According to r2SCAN+rVV10, the etch step (*N)2(*NH)SiF + HF(g) → (*N)2SiF2···*NH2 (HF adding across the Si-N back bond (to *NH)) on amorphous Si3N4 with 4.3 F and 4.3 NH per nm² (at the Si that starts bonded to F at 1.59, N at 1.69, N at 1.80 and N at 1.84 Å, 1.16 nm² cell) (remark: one patch of a glass that a learned potential made; one site of one small amorphous model; the surface is metastable, as it has a lower form) has a Hirshfeld charge of the reacting N atom (at the transition state) of -0.26 e, a Hirshfeld charge of the reacting F atom (at the transition state) of -0.20 e and a Hirshfeld charge of the reacting H atom (at the transition state) of 0.12 e.